First-principles data

α-AlF3 (R-3c) was studied in r²SCAN, where its mass density equals 3.25 g/cc, its decomposition energy (negative if stable) equals -3834 meV per atom and its cohesive energy per atom equals 5.43 eV/atom. Measurements on it find a density of 3.1 g/cm³ (trigonal) and a cohesive energy of 5.35 eV per atom (heats of formation). LaRh₂Be₂ (I4/mmm, No. 139) (NM calculation) was studied in r²SCAN, where its bulk modulus equals 74 GPa.